According to MACE-MPA-0 (machine-learned potential), CaPd₄P₂ [P4₂/mnm, tetragonal] has an average volume per atom of 16.2 A^3/atom.